DFT results

tetragonal Pd4Cu3In [I4/mmm, tetragonal] by r²SCAN -> ε1 at 633 nm -8.4, imaginary relative permittivity (2nk) at 633 nm 18
orthorhombic Sr2Pd2Bi3 [Cmcm, orthorhombic] by r2SCAN+rVV10 -> ε1 at 633 nm -3.9, imaginary relative permittivity (2nk) at 633 nm 13
Rh6IrGa [P4/mmm] by r²SCAN -> ε1 at 633 nm -30, imaginary relative permittivity (2nk) at 633 nm 38
orthorhombic Ta2WGe6 [C222, orthorhombic] by r²SCAN -> ε1 at 633 nm 20, imaginary relative permittivity (2nk) at 633 nm 32